First-principles data

r2SCAN on HSE06 geometries predicts that Cd on Ga's site next to Mn on Ga's site in wurtzite GaN [P63mc] (charge +1, spin 1, about Cs symmetry, nucleus: Ga with 4 N at 1.92 to 2.01 Å, 3.22 Å from the atom with the most spin, mean of 2 alike) (remark: the isotropic part lacks core polarization; in a test radical the isotropic part was over 25% off the all-electron value) has an isotropic hf interaction constant a of ⁶⁹Ga of 28.5 MHz and an axial hyperfine coupling constant b of ⁶⁹Ga (with A∥ = a + 2b) of 2.40 MHz.

DFT-HSE06 gives Li_Ga-Ti_Ga in beta-Ga2O3 (charge 0, spin 1/2, on the Ga site with 4 O at a mean 1.84 Å and the Ga site with 6 O at a mean 2.00 Å, about C1 symmetry, nucleus: Ga with 4 O at 1.83 to 1.86 Å, 3.31 Å from the atom with the most spin) (remark: the isotropic part lacks core polarization) an isotropic hf interaction constant a of ⁶⁹Ga of -15.4 MHz and an axial hyperfine coupling constant b of ⁶⁹Ga (with A∥ = a + 2b) of 0.50 MHz.

DD-PBE0 on HSE06 geometries predicts that Be_Ga-V_As in GaAs (charge +1, spin 1/2, about Cs symmetry, nucleus: Ga with 4 As at 2.45 to 2.48 Å, 4.04 Å from the atom with the most spin, mean of 2 alike) (remark: this charge is never the stable one; the isotropic part lacks core polarization) has an isotropic hf interaction constant a of ⁶⁹Ga of 53.9 MHz and an axial hyperfine coupling constant b of ⁶⁹Ga (with A∥ = a + 2b) of 4.12 MHz.

PBEsol on HSE06 geometries predicts that Si_Ga-V_Ga in GaP (charge +1, spin 3/2, about Cs symmetry, nucleus: Ga with 4 P at 2.34 to 2.39 Å, 5.98 Å from the atom with the most spin, mean of 2 alike) (remark: the ground state is unsure; not a gapped ground state in this method; the isotropic part lacks core polarization) has an isotropic hf interaction constant a of ⁶⁹Ga of -10.3 MHz and an axial hyperfine coupling constant b of ⁶⁹Ga (with A∥ = a + 2b) of 1.32 MHz.